Relaxed structures from a DFT study of B on As's site in InAl3As4 (P-43m)

They can include metastable forms and reference structures, such as a clean host or a free molecule. Learned potentials proposed many of the starting structures, and made any amorphous part.

A periodic cell (Al36As47BIn12, charge +1, atomic moments summing to 0.5 μB), relaxed in r2SCAN:
96
Lattice="5.7807 11.5614 5.7807 5.7807 5.7807 -11.5614 -5.7807 11.5614 -5.7807" pbc="T T T"
In 0.108 17.497 -17.211
As 1.445 15.801 -13.017
Al 2.843 20.232 -11.558
Al 2.897 14.415 -11.526
In -0.04 17.385 -11.536
As 4.26 10.068 -10.08
As -1.508 15.82 -10.062
As 4.281 15.834 -10.056
As 4.267 21.605 -10.079
As 1.495 13.052 -10.031
As 1.508 18.837 -10.038
As 7.299 18.855 -10.04
Al 5.778 8.588 -8.79
Al 2.889 11.549 -8.658
Al 5.794 14.443 -8.67
Al -0.009 14.454 -8.655
Al 2.889 17.325 -8.661
Al 0 20.232 -8.667
Al 5.764 20.229 -8.675
Al 2.883 23.103 -8.681
Al 8.666 23.107 -8.675
Al 5.762 25.986 -8.698
Al 8.689 17.33 -8.649
As 4.266 7.288 -7.319
As 1.5 10.04 -7.29
As 7.263 10.001 -7.339
As -1.535 13.074 -7.292
As 4.274 13.069 -7.296
As 1.497 15.838 -7.272
As 7.285 15.843 -7.281
As 4.26 18.847 -7.292
As 10.082 18.877 -7.259
As 1.499 21.616 -7.283
As 7.265 21.621 -7.293
As 4.258 24.625 -7.302
Al 2.904 8.669 -5.791
In 0.028 11.605 -5.82
In 5.795 11.552 -5.812
Al -2.99 14.375 -5.762
Al 2.898 14.453 -5.783
Al 8.689 14.469 -5.789
In -0.016 17.343 -5.764
In 5.777 17.353 -5.781
Al 2.878 20.224 -5.78
Al 8.647 20.244 -5.782
In 5.765 23.129 -5.782
B -4.562 13.525 -4.572
As 1.532 7.267 -4.285
As -1.45 10.016 -4.337
As 4.293 10.053 -4.291
As 1.529 13.057 -4.275
As 7.304 13.067 -4.289
As -1.535 15.797 -4.298
As 4.278 15.837 -4.284
As 10.104 15.878 -4.29
As 7.29 18.842 -4.267
As 4.267 21.61 -4.283
As 1.498 18.858 -4.248
Al 0.004 2.902 -2.903
Al 2.907 5.766 -2.889
Al 0.038 8.63 -2.887
Al 2.906 11.542 -2.895
Al 5.777 14.44 -2.904
Al 0.013 14.456 -2.937
Al -2.893 17.307 -2.896
Al 2.883 17.326 -2.895
Al 8.664 17.318 -2.889
Al 5.772 20.226 -2.9
Al -0.011 20.258 -2.863
Al 2.89 23.105 -2.888
Al -2.608 11.226 -2.614
As 1.493 4.283 -1.513
As -1.516 7.291 -1.517
As 4.273 7.287 -1.509
As 1.511 10.048 -1.505
As -1.526 13.089 -1.534
As 4.27 13.063 -1.519
As 1.491 15.825 -1.509
As 7.272 15.823 -1.512
As -1.52 18.847 -1.519
As 4.261 18.845 -1.518
As 1.491 21.669 -1.445
In -0.002 5.791 -0.006
Al 2.897 8.659 0.012
In 0.024 11.55 0.016
In 5.782 11.571 -0.002
Al 2.89 14.446 -0.011
Al 8.658 14.442 -0.005
In -0.015 17.342 -0.015
In 5.776 17.344 -0.011
Al 2.862 20.205 -0.015
As 1.516 7.277 1.514
As 4.279 10.064 1.505
As 7.292 13.061 1.514
As 4.269 15.836 1.493
As 1.502 18.833 1.504

A periodic cell (Al18As23BIn6, charge +1, atomic moments summing to 0.5 μB), relaxed in r2SCAN with forces of up to 0.24 eV/Å left:
48
Lattice="-5.7807 -5.7807 5.7807 -5.7807 5.7807 5.7807 -5.7807 0 -11.5614" pbc="T T T"
As -7.241 -1.451 -9.998
Al -8.679 -0.032 -8.586
As -7.281 1.505 -7.261
As -10.043 -1.581 -7.217
In -5.795 -0.056 -5.779
In -11.561 -0.04 -5.769
Al -8.771 -3.12 -5.659
Al -8.651 2.889 -5.748
In -11.484 -5.623 -5.648
As -13.039 -1.557 -4.252
As -7.327 -1.569 -4.275
As -10.059 1.494 -4.273
B -9.954 -4.183 -4.16
Al -11.495 -3.134 -3.038
Al -14.408 -0.023 -2.89
Al -8.677 -0.037 -2.9
Al -2.882 -0.01 -2.862
Al -11.535 2.886 -2.859
Al -5.803 2.889 -2.884
As -10.06 -1.594 -1.574
As -7.302 -4.261 -1.524
As -4.269 -1.508 -1.486
As -13.059 1.502 -1.496
As -7.29 1.487 -1.5
As -10.026 4.321 -1.54
As -15.808 -1.433 -1.423
Al -8.678 -2.905 0.001
In -11.564 -0.075 -0.043
In -5.762 0.014 0.034
Al -8.666 2.898 -0.012
As -10.071 -4.286 1.522
As -13.088 -1.474 1.528
As -7.289 -1.505 1.508
As -10.062 1.49 1.47
As -7.284 4.284 1.519
As -4.26 1.517 1.574
Al -14.552 0.131 2.761
Al -5.776 -2.881 2.899
Al -8.678 0.003 2.889
Al -11.551 2.884 2.89
Al -5.788 2.926 2.947
As -7.274 -4.245 4.315
As -10.062 -1.508 4.276
As -7.282 1.503 4.298
Al -8.689 -2.876 5.806
In -11.558 -0.006 5.777
Al -8.629 2.921 5.801
As -10.036 1.518 7.297

A periodic cell (Al18As23BIn6, charge +1, net moment 1 μB), relaxed in HSE06 with forces of up to 0.10 eV/Å left:
48
Lattice="-5.7807 -5.7807 5.7807 -5.7807 5.7807 5.7807 -5.7807 0 -11.5614" pbc="T T T"
As -7.26 -1.449 -10.061
As -7.3 1.512 -7.29
Al -8.765 -2.973 -5.775
In -5.819 0.018 -5.76
Al -8.713 2.875 -5.797
In -11.491 -5.644 -5.682
B -10.361 -3.809 -4.583
As -7.326 -1.541 -4.314
As -10.072 1.482 -4.287
Al -11.595 -2.972 -3.012
Al -8.68 -0.026 -2.91
Al -2.873 -0.015 -2.863
Al -11.581 2.876 -2.927
Al -5.766 2.857 -2.89
As -10.09 -1.559 -1.576
As -7.308 -4.237 -1.533
As -4.297 -1.497 -1.502
As -15.853 -1.435 -1.458
As -13.085 1.516 -1.52
As -7.298 1.495 -1.516
As -10.116 4.251 -1.47
In -11.544 0.007 -0.075
Al -8.72 -2.875 -0.005
In -5.784 0.024 0.008
Al -8.657 2.872 0.017
As -13.014 -1.543 1.429
As -10.041 -4.3 1.508
As -7.306 -1.497 1.476
As -10.072 1.483 1.481
As -4.283 1.525 1.523
As -7.276 4.301 1.492
Al -11.553 2.91 2.842
Al -5.803 -2.864 2.874
Al -8.675 0.006 2.88
Al -2.9 0.004 2.9
Al -5.791 2.925 2.911
Al -14.167 -0.315 3.151
As -7.275 -4.24 4.304
As -10.076 -1.495 4.257
As -4.304 -1.503 4.269
As -7.296 1.52 4.266
Al -8.704 -2.863 5.78
In -11.543 0.018 5.777
In -5.806 0.005 5.759
Al -8.655 2.923 5.765
As -7.316 -1.482 7.264
As -10.059 1.544 7.278
Al -8.688 0.014 8.664

A periodic cell (Al18As23BIn6, net moment 2 μB), relaxed in HSE06:
48
Lattice="-5.7807 -5.7807 5.7807 -5.7807 5.7807 5.7807 -5.7807 0 -11.5614" pbc="T T T"
As -7.26 -1.469 -10.038
Al -8.683 -0.039 -8.609
As -7.289 1.502 -7.292
As -10.037 -1.602 -7.199
In -5.798 -0.029 -5.804
Al -8.666 2.898 -5.785
In -11.478 -5.625 -5.621
Al -8.718 -3.11 -5.626
As -13.054 -1.538 -4.258
As -7.301 -1.546 -4.288
As -10.063 1.496 -4.289
B -10.058 -4.206 -4.241
Al -11.5 -3.084 -3.047
Al -14.435 -0.008 -2.887
Al -8.681 -0.024 -2.907
Al -2.878 0.008 -2.874
Al -11.549 2.9 -2.886
As -7.305 -4.265 -1.551
As -10.07 -1.582 -1.582
As -10.034 4.362 -1.592
As -4.271 -1.493 -1.496
As -13.06 1.505 -1.499
As -7.294 1.497 -1.516
As -15.847 -1.431 -1.436
In -11.541 -0.046 -0.065
Al -8.683 -2.894 -0.02
In -5.78 0.021 0.015
Al -8.671 2.932 -0.044
As -10.07 -4.288 1.499
As -13.073 -1.472 1.48
As -7.285 -1.511 1.498
As -10.065 1.509 1.45
As -7.282 4.297 1.494
As -4.276 1.506 1.551
Al -14.505 0.157 2.694
Al -11.581 -2.879 2.878
Al -5.773 -2.889 2.903
Al -8.673 0.021 2.866
Al -11.546 2.901 2.882
Al -5.786 2.931 2.925
As -7.263 -4.268 4.321
As -10.058 -1.501 4.26
As -7.276 1.501 4.284
In -11.567 0.01 5.748
Al -8.682 -2.875 5.795
In -5.784 -0.036 5.783
Al -8.647 2.913 5.78
As -10.051 1.51 7.273

A periodic cell (Al18As23BIn6, charge -2), relaxed in HSE06:
48
Lattice="-5.7807 -5.7807 5.7807 -5.7807 5.7807 5.7807 -5.7807 0 -11.5614" pbc="T T T"
Al -8.643 -0.033 -8.641
As -7.238 1.53 -7.334
As -10.019 -1.554 -7.243
In -5.814 -0.032 -5.812
Al -8.65 2.892 -5.815
In -11.323 -5.566 -5.557
Al -8.875 -3.102 -5.555
B -10.04 -4.265 -4.264
As -13.017 -1.55 -4.251
As -7.319 -1.531 -4.299
As -10.061 1.502 -4.287
As -13.016 4.321 -4.316
Al -11.329 -3.1 -3.1
Al -5.81 -2.881 -2.894
Al -14.421 -0.033 -2.876
Al -8.671 -0.016 -2.894
Al -2.876 0.025 -2.879
Al -11.591 2.892 -2.878
As -10.042 4.32 -1.564
As -7.32 -4.291 -1.538
As -15.871 -1.465 -1.465
As -10.075 -1.531 -1.54
As -4.272 -1.505 -1.508
As -13.114 1.53 -1.469
As -7.284 1.509 -1.504
Al -8.671 -2.879 -0.026
In -11.595 -0.035 -0.046
In -5.771 0.01 0.006
Al -8.697 2.922 -0.032
As -10.072 -4.281 1.486
As -13.12 -1.462 1.517
As -7.277 -1.506 1.507
As -10.081 1.504 1.472
As -4.264 1.503 1.522
As -7.286 4.282 1.497
Al -14.661 0.222 2.679
Al -11.588 -2.865 2.859
Al -5.773 -2.896 2.923
Al -8.682 0.014 2.875
Al -5.768 2.911 2.911
As -7.236 -4.32 4.321
As -10.057 -1.509 4.272
As -7.283 1.499 4.278
Al -8.633 -2.892 5.779
In -11.576 0.02 5.755
In -5.774 -0.038 5.774
Al -8.647 2.91 5.799
As -10.046 1.493 7.283

A periodic cell (Al18As23BIn6, charge -1, net moment 1 μB), relaxed in HSE06:
48
Lattice="-5.7807 -5.7807 5.7807 -5.7807 5.7807 5.7807 -5.7807 0 -11.5614" pbc="T T T"
As -7.242 -1.455 -10.051
Al -8.669 -0.018 -8.626
As -7.263 1.517 -7.31
As -10.033 -1.552 -7.248
In -5.8 -0.039 -5.806
Al -8.647 2.892 -5.785
In -11.424 -5.588 -5.591
Al -8.841 -3.095 -5.626
As -13.039 -1.54 -4.26
As -7.323 -1.55 -4.314
As -10.062 1.494 -4.288
B -9.984 -4.243 -4.234
Al -11.437 -3.121 -3.109
Al -5.804 -2.888 -2.902
Al -14.417 -0.01 -2.884
Al -8.669 -0.03 -2.908
Al -2.877 0.014 -2.877
Al -11.562 2.889 -2.87
As -7.319 -4.297 -1.55
As -10.078 -1.58 -1.591
As -4.275 -1.503 -1.504
As -13.086 1.519 -1.485
As -7.288 1.497 -1.508
As -10.029 4.309 -1.549
As -15.84 -1.433 -1.435
In -11.578 -0.061 -0.064
Al -8.674 -2.895 -0.038
In -5.775 0.013 0.011
Al -8.686 2.905 -0.022
As -10.066 -4.283 1.487
As -13.094 -1.474 1.514
As -7.288 -1.509 1.495
As -10.085 1.49 1.463
As -4.273 1.516 1.532
As -7.281 4.288 1.499
Al -14.622 0.157 2.699
Al -11.581 -2.881 2.867
Al -5.774 -2.882 2.904
Al -8.681 0.014 2.872
Al -5.778 2.932 2.928
As -7.251 -4.28 4.32
As -10.063 -1.504 4.265
As -7.283 1.506 4.282
Al -8.665 -2.873 5.785
In -11.574 0.017 5.75
In -5.781 -0.034 5.773
Al -8.645 2.916 5.794
As -10.052 1.5 7.28

A periodic cell (Al18As23BIn6, charge +2), relaxed in HSE06 with forces of up to 0.12 eV/Å left:
48
Lattice="-5.7807 -5.7807 5.7807 -5.7807 5.7807 5.7807 -5.7807 0 -11.5614" pbc="T T T"
As -7.312 -1.508 -9.995
As -7.303 1.489 -7.275
Al -8.672 -2.877 -5.842
In -5.783 0.014 -5.764
Al -8.694 2.858 -5.764
B -10.225 -3.432 -4.43
As -7.298 -1.516 -4.293
As -10.067 1.483 -4.278
Al -11.682 -2.882 -2.918
Al -8.666 -0.007 -2.904
Al -2.897 -0.008 -2.897
Al -5.753 2.848 -2.88
Al -11.546 2.859 -2.899
As -10.065 -1.541 -1.569
As -7.298 -4.243 -1.537
As -15.794 -1.493 -1.51
As -4.283 -1.504 -1.514
As -13.068 1.5 -1.508
As -7.29 1.496 -1.512
As -10.091 4.234 -1.458
Al -8.707 -2.892 -0.011
In -11.528 0.001 -0.042
In -5.791 -0.007 -0.013
Al -8.644 2.857 0.033
As -12.999 -1.56 1.442
As -10.045 -4.286 1.497
As -7.314 -1.499 1.477
As -10.054 1.48 1.493
As -4.295 1.506 1.492
As -7.274 4.295 1.505
Al -11.54 2.891 2.843
Al -5.8 -2.851 2.858
Al -8.669 0.001 2.887
Al -2.929 0.037 2.896
Al -5.788 2.889 2.879
Al -14.113 -0.359 3.197
As -7.307 -4.207 4.277
As -10.066 -1.497 4.259
As -4.311 -1.481 4.26
As -7.296 1.524 4.269
In -6.021 5.567 5.567
Al -8.724 -2.856 5.797
In -11.548 0.003 5.778
In -5.81 0.024 5.768
Al -8.688 2.892 5.766
As -7.345 -1.452 7.268
As -10.085 1.54 7.278
Al -8.696 0.061 8.652

A periodic cell (Al18As23BIn6), relaxed in HSE06 with forces of up to 0.14 eV/Å left:
48
Lattice="-5.7807 -5.7807 5.7807 -5.7807 5.7807 5.7807 -5.7807 0 -11.5614" pbc="T T T"
As -7.283 -1.489 -9.959
Al -8.688 0.031 -8.582
As -7.254 1.539 -7.283
As -10.028 -1.532 -7.23
In -11.553 -0.021 -5.758
In -5.786 -0.029 -5.8
Al -8.618 2.889 -5.728
Al -8.792 -3.041 -5.634
As -7.297 -1.532 -4.283
As -10.045 1.504 -4.265
As -13.035 -1.524 -4.235
B -9.85 -4.097 -4.081
Al -11.445 -3.059 -3.04
Al -14.383 0.041 -2.888
Al -8.648 -0.013 -2.892
Al -2.904 0.03 -2.895
Al -11.511 2.882 -2.831
As -10.045 -1.545 -1.557
As -7.289 -4.261 -1.523
As -15.76 -1.476 -1.477
As -4.259 -1.49 -1.492
As -13.062 1.535 -1.462
As -7.275 1.517 -1.503
As -10.003 4.322 -1.527
Al -8.658 -2.878 -0.015
In -11.548 -0.045 -0.034
In -5.775 0.019 0.007
Al -8.661 2.915 -0.005
As -10.071 -4.258 1.488
As -13.073 -1.454 1.537
As -7.284 -1.485 1.512
As -10.053 1.506 1.477
As -4.274 1.516 1.539
As -7.276 4.305 1.523
Al -14.565 0.16 2.764
Al -11.568 -2.864 2.885
Al -5.748 -2.839 2.893
Al -8.664 0.036 2.896
Al -11.55 2.897 2.886
Al -5.781 2.916 2.918
As -7.3 -4.194 4.284
As -10.05 -1.485 4.278
As -7.268 1.521 4.311
In -5.948 5.645 5.641
Al -8.692 -2.833 5.83
In -11.567 0.018 5.768
Al -8.661 2.907 5.808
As -10.057 1.509 7.3

A periodic cell (Al18As23BIn6, charge +1, net moment 3 μB), relaxed in HSE06 with forces of up to 0.12 eV/Å left:
48
Lattice="-5.7807 -5.7807 5.7807 -5.7807 5.7807 5.7807 -5.7807 0 -11.5614" pbc="T T T"
As -7.272 -1.456 -10.051
Al -8.688 -0.006 -8.643
As -7.275 1.503 -7.303
As -10.075 -1.548 -7.246
In -5.801 -0.02 -5.8
Al -8.681 2.904 -5.792
In -11.462 -5.65 -5.653
Al -8.76 -2.988 -5.698
As -13.05 -1.526 -4.281
As -7.326 -1.536 -4.28
As -10.081 1.509 -4.295
B -10.043 -4.234 -4.239
Al -11.507 -2.989 -2.993
Al -8.682 0.016 -2.911
Al -2.891 0.004 -2.878
Al -11.572 2.908 -2.895
As -7.323 -4.263 -1.557
As -10.044 -1.553 -1.567
As -10.066 4.326 -1.561
As -4.289 -1.492 -1.51
As -15.848 -1.443 -1.47
As -13.103 1.513 -1.496
As -7.293 1.51 -1.518
In -11.58 -0.029 -0.066
Al -8.682 -2.899 -0.007
In -5.789 0.018 0.002
Al -8.672 2.92 -0.038
As -10.072 1.502 1.443
As -10.082 -4.281 1.504
As -13.097 -1.465 1.478
As -7.294 -1.505 1.491
As -4.297 1.519 1.535
As -7.299 4.303 1.486
Al -14.54 0.107 2.766
Al -11.588 -2.871 2.881
Al -5.792 -2.887 2.884
Al -8.687 0.011 2.859
Al -11.559 2.888 2.868
Al -5.814 2.929 2.907
As -7.264 -4.267 4.313
As -10.062 -1.502 4.256
As -7.304 1.509 4.263
In -11.572 -0.002 5.745
Al -8.692 -2.884 5.79
In -5.804 0.006 5.766
Al -8.663 2.918 5.762
As -10.067 1.517 7.257
Al -8.677 0.007 8.657

A periodic cell (Al18As23BIn6, charge +1, net moment 1 μB), relaxed in DD-RSH-CAM with forces of up to 0.11 eV/Å left:
48
Lattice="-5.7807 -5.7807 5.7807 -5.7807 5.7807 5.7807 -5.7807 0 -11.5614" pbc="T T T"
As -7.263 -1.451 -10.059
As -7.304 1.515 -7.292
Al -8.762 -2.975 -5.775
In -5.82 0.018 -5.759
Al -8.715 2.876 -5.798
In -11.485 -5.643 -5.676
B -10.353 -3.806 -4.576
As -7.329 -1.545 -4.31
As -10.069 1.484 -4.283
Al -11.595 -2.973 -3.009
Al -8.68 -0.027 -2.909
Al -2.871 -0.015 -2.862
Al -11.581 2.876 -2.928
Al -5.767 2.858 -2.892
As -10.087 -1.563 -1.579
As -7.314 -4.232 -1.54
As -4.294 -1.5 -1.505
As -15.851 -1.437 -1.46
As -13.087 1.519 -1.525
As -7.302 1.499 -1.52
As -10.115 4.249 -1.475
In -11.544 0.007 -0.076
Al -8.721 -2.875 -0.005
In -5.783 0.024 0.008
Al -8.658 2.873 0.016
As -13.018 -1.545 1.43
As -10.037 -4.298 1.512
As -7.309 -1.5 1.479
As -10.069 1.486 1.484
As -4.279 1.529 1.527
As -7.279 4.298 1.494
Al -11.553 2.91 2.841
Al -5.804 -2.865 2.875
Al -8.675 0.006 2.88
Al -2.9 0.003 2.9
Al -5.791 2.926 2.911
Al -14.175 -0.309 3.143
As -7.275 -4.24 4.304
As -10.074 -1.498 4.254
As -4.299 -1.508 4.267
As -7.299 1.523 4.263
Al -8.704 -2.864 5.78
In -11.545 0.021 5.775
In -5.806 0.004 5.759
Al -8.655 2.923 5.765
As -7.319 -1.486 7.269
As -10.055 1.548 7.281
Al -8.689 0.013 8.664

A periodic cell (Al18As23BIn6, net moment 2 μB), relaxed in DD-RSH-CAM:
48
Lattice="-5.7807 -5.7807 5.7807 -5.7807 5.7807 5.7807 -5.7807 0 -11.5614" pbc="T T T"
As -7.261 -1.47 -10.036
Al -8.683 -0.039 -8.609
As -7.292 1.506 -7.294
As -10.033 -1.605 -7.203
In -5.798 -0.031 -5.804
Al -8.668 2.899 -5.786
In -11.47 -5.622 -5.617
Al -8.719 -3.11 -5.63
As -7.306 -1.551 -4.286
As -13.056 -1.541 -4.254
As -10.061 1.498 -4.287
B -10.051 -4.197 -4.232
Al -11.501 -3.084 -3.044
Al -14.435 -0.009 -2.889
Al -8.682 -0.025 -2.908
Al -2.877 0.008 -2.873
Al -11.549 2.901 -2.887
As -7.309 -4.262 -1.555
As -10.069 -1.585 -1.585
As -10.029 4.358 -1.595
As -4.268 -1.495 -1.499
As -13.064 1.509 -1.503
As -7.299 1.499 -1.519
As -15.846 -1.432 -1.439
In -11.541 -0.047 -0.066
Al -8.684 -2.894 -0.02
In -5.78 0.021 0.016
Al -8.672 2.931 -0.043
As -10.068 -4.286 1.503
As -13.078 -1.474 1.484
As -7.289 -1.514 1.501
As -10.063 1.512 1.452
As -7.284 4.294 1.497
As -4.272 1.51 1.554
Al -14.507 0.155 2.695
Al -11.581 -2.879 2.878
Al -5.774 -2.889 2.903
Al -8.674 0.021 2.866
Al -11.545 2.901 2.882
Al -5.786 2.931 2.925
As -7.264 -4.268 4.319
As -10.055 -1.505 4.256
As -7.279 1.503 4.281
In -11.567 0.009 5.747
Al -8.682 -2.875 5.795
In -5.783 -0.037 5.782
Al -8.646 2.914 5.78
As -10.048 1.514 7.275

A periodic cell (Al18As23BIn6, charge -2), relaxed in DD-RSH-CAM:
48
Lattice="-5.7807 -5.7807 5.7807 -5.7807 5.7807 5.7807 -5.7807 0 -11.5614" pbc="T T T"
Al -8.642 -0.033 -8.641
As -7.241 1.535 -7.338
As -10.014 -1.557 -7.246
In -5.814 -0.032 -5.812
Al -8.65 2.893 -5.815
In -11.323 -5.567 -5.557
Al -8.875 -3.101 -5.555
B -10.037 -4.263 -4.262
As -7.322 -1.534 -4.297
As -10.058 1.506 -4.284
As -13.018 4.318 -4.315
As -13.019 -1.554 -4.246
Al -11.329 -3.099 -3.099
Al -5.81 -2.881 -2.894
Al -14.42 -0.034 -2.875
Al -8.671 -0.016 -2.894
Al -2.877 0.025 -2.879
Al -11.591 2.892 -2.878
As -10.038 4.317 -1.568
As -7.323 -4.289 -1.541
As -15.87 -1.468 -1.468
As -10.073 -1.534 -1.543
As -4.269 -1.509 -1.511
As -13.118 1.534 -1.471
As -7.287 1.512 -1.507
Al -8.671 -2.879 -0.026
In -11.596 -0.035 -0.046
In -5.771 0.009 0.006
Al -8.697 2.922 -0.032
As -10.069 -4.278 1.489
As -13.125 -1.465 1.522
As -7.281 -1.509 1.511
As -10.079 1.508 1.475
As -4.26 1.506 1.525
As -7.29 4.278 1.5
Al -14.66 0.222 2.68
Al -11.588 -2.865 2.859
Al -5.772 -2.896 2.924
Al -8.682 0.014 2.875
Al -5.768 2.91 2.91
As -7.238 -4.32 4.319
As -10.053 -1.513 4.269
As -7.286 1.502 4.275
Al -8.633 -2.893 5.78
In -11.575 0.019 5.755
In -5.774 -0.039 5.774
Al -8.648 2.909 5.798
As -10.043 1.495 7.287

A periodic cell (Al18As23BIn6, charge -1, net moment 1 μB), relaxed in DD-RSH-CAM:
48
Lattice="-5.7807 -5.7807 5.7807 -5.7807 5.7807 5.7807 -5.7807 0 -11.5614" pbc="T T T"
As -7.243 -1.457 -10.05
Al -8.668 -0.018 -8.626
As -10.029 -1.555 -7.252
As -7.265 1.522 -7.313
In -5.801 -0.039 -5.806
Al -8.647 2.893 -5.785
In -11.42 -5.587 -5.589
Al -8.841 -3.094 -5.627
As -7.327 -1.553 -4.311
As -13.043 -1.543 -4.256
As -10.059 1.497 -4.285
B -9.981 -4.239 -4.231
Al -11.438 -3.12 -3.109
Al -5.804 -2.888 -2.902
Al -14.417 -0.01 -2.884
Al -8.669 -0.029 -2.908
Al -2.877 0.014 -2.876
Al -11.562 2.889 -2.87
As -7.323 -4.295 -1.554
As -10.075 -1.583 -1.594
As -10.025 4.305 -1.552
As -4.272 -1.507 -1.507
As -13.09 1.523 -1.488
As -7.29 1.499 -1.511
As -15.839 -1.436 -1.438
In -11.578 -0.061 -0.064
Al -8.674 -2.894 -0.038
In -5.775 0.013 0.011
Al -8.686 2.905 -0.022
As -10.063 -4.281 1.49
As -13.097 -1.477 1.518
As -7.292 -1.513 1.498
As -10.083 1.493 1.466
As -4.269 1.519 1.536
As -7.285 4.284 1.502
Al -14.622 0.155 2.699
Al -11.58 -2.881 2.867
Al -5.774 -2.882 2.904
Al -8.681 0.014 2.872
Al -5.778 2.932 2.928
As -7.252 -4.279 4.319
As -10.06 -1.507 4.262
As -7.286 1.509 4.279
Al -8.664 -2.873 5.785
In -11.574 0.017 5.75
In -5.781 -0.034 5.773
Al -8.645 2.917 5.794
As -10.049 1.503 7.283

A periodic cell (Al18As23BIn6, charge +2), relaxed in DD-RSH-CAM with forces of up to 0.20 eV/Å left:
48
Lattice="-5.7807 -5.7807 5.7807 -5.7807 5.7807 5.7807 -5.7807 0 -11.5614" pbc="T T T"
As -7.305 -1.505 -9.98
As -7.314 1.481 -7.268
Al -8.678 -2.892 -5.847
In -5.785 0.011 -5.754
Al -8.69 2.861 -5.757
B -10.241 -3.454 -4.447
As -7.31 -1.529 -4.292
As -10.067 1.481 -4.278
Al -11.703 -2.906 -2.927
Al -8.666 -0.01 -2.906
Al -2.884 -0.013 -2.886
Al -5.753 2.841 -2.883
Al -11.539 2.857 -2.891
As -10.064 -1.564 -1.595
As -7.303 -4.238 -1.547
As -15.782 -1.485 -1.5
As -4.28 -1.506 -1.516
As -13.066 1.495 -1.512
As -7.291 1.493 -1.513
As -10.088 4.237 -1.455
In -11.518 -0.007 -0.056
Al -8.712 -2.897 -0.015
In -5.785 -0.002 -0.01
Al -8.644 2.856 0.032
As -12.99 -1.559 1.441
As -10.034 -4.293 1.506
As -7.32 -1.498 1.469
As -10.051 1.474 1.492
As -4.294 1.517 1.505
As -7.273 4.295 1.502
Al -11.538 2.89 2.838
Al -5.802 -2.84 2.851
Al -8.669 -0.003 2.887
Al -2.938 0.033 2.902
Al -5.789 2.904 2.889
Al -14.116 -0.358 3.19
As -7.308 -4.185 4.278
As -10.075 -1.496 4.253
As -4.315 -1.484 4.266
As -7.298 1.527 4.264
In -5.996 5.609 5.598
Al -8.736 -2.846 5.797
In -11.548 0.013 5.776
In -5.816 0.025 5.77
Al -8.675 2.904 5.764
As -7.351 -1.457 7.27
As -10.078 1.553 7.277
Al -8.697 0.062 8.646

A periodic cell (Al18As23BIn6), relaxed in DD-RSH-CAM with forces of up to 0.13 eV/Å left:
48
Lattice="-5.7807 -5.7807 5.7807 -5.7807 5.7807 5.7807 -5.7807 0 -11.5614" pbc="T T T"
As -7.257 -1.461 -9.969
Al -8.684 0.016 -8.587
As -7.267 1.532 -7.281
As -10.03 -1.544 -7.236
In -11.552 -0.012 -5.774
In -5.773 -0.022 -5.791
In -11.572 -5.687 -5.69
Al -8.795 -3.053 -5.653
Al -8.629 2.898 -5.74
As -13.047 -1.517 -4.254
As -7.306 -1.541 -4.302
As -10.053 1.507 -4.267
B -9.885 -4.156 -4.138
Al -11.507 -3.109 -3.1
Al -5.785 -2.887 -2.899
Al -14.396 0.031 -2.883
Al -8.659 -0.023 -2.907
Al -2.876 0.018 -2.866
Al -11.521 2.896 -2.832
As -10.06 -1.605 -1.611
As -7.303 -4.282 -1.541
As -4.268 -1.495 -1.496
As -13.064 1.533 -1.477
As -7.286 1.498 -1.5
As -9.999 4.313 -1.522
As -15.781 -1.407 -1.411
In -11.56 -0.065 -0.059
Al -8.665 -2.897 -0.026
In -5.765 0.03 0.026
Al -8.661 2.905 0.002
As -10.055 -4.265 1.51
As -13.069 -1.473 1.533
As -7.29 -1.495 1.498
As -10.069 1.491 1.468
As -7.271 4.303 1.522
As -4.266 1.54 1.56
Al -14.573 0.121 2.744
Al -11.568 -2.878 2.896
Al -5.758 -2.847 2.89
Al -8.668 0.03 2.884
Al -5.778 2.956 2.951
As -7.266 -4.207 4.314
As -10.053 -1.488 4.27
As -7.274 1.528 4.299
Al -8.688 -2.837 5.812
In -11.562 0.026 5.763
Al -8.643 2.932 5.8
As -10.044 1.519 7.294

A periodic cell (Al18As23BIn6, charge +1, net moment 3 μB), relaxed in DD-RSH-CAM:
48
Lattice="-5.7807 -5.7807 5.7807 -5.7807 5.7807 5.7807 -5.7807 0 -11.5614" pbc="T T T"
As -7.275 -1.459 -10.049
Al -8.69 -0.004 -8.646
As -10.073 -1.548 -7.253
As -7.278 1.504 -7.307
In -5.802 -0.021 -5.798
Al -8.682 2.902 -5.794
Al -8.761 -2.982 -5.705
In -11.455 -5.647 -5.65
As -13.053 -1.528 -4.279
As -7.333 -1.54 -4.276
As -10.077 1.511 -4.293
B -10.03 -4.222 -4.225
Al -11.51 -2.984 -2.989
Al -8.682 0.018 -2.909
Al -2.888 0.004 -2.878
Al -11.574 2.905 -2.896
As -7.329 -4.261 -1.56
As -10.04 -1.557 -1.571
As -10.065 4.322 -1.565
As -4.285 -1.498 -1.518
As -15.845 -1.445 -1.473
As -13.107 1.516 -1.498
As -7.293 1.513 -1.519
In -11.579 -0.029 -0.066
Al -8.683 -2.899 -0.005
In -5.788 0.014 0.001
Al -8.672 2.921 -0.039
As -10.066 1.506 1.446
As -10.078 -4.279 1.509
As -13.101 -1.469 1.478
As -7.298 -1.507 1.495
As -4.298 1.525 1.537
As -7.302 4.298 1.488
Al -14.538 0.099 2.771
Al -11.589 -2.869 2.88
Al -5.792 -2.888 2.882
Al -8.69 0.009 2.861
Al -11.56 2.886 2.867
Al -5.814 2.93 2.909
As -7.264 -4.266 4.31
As -10.06 -1.508 4.257
As -7.311 1.512 4.259
In -11.573 -0.002 5.744
Al -8.69 -2.886 5.79
In -5.806 0.007 5.764
Al -8.663 2.919 5.762
As -10.064 1.519 7.258
Al -8.678 0.008 8.655
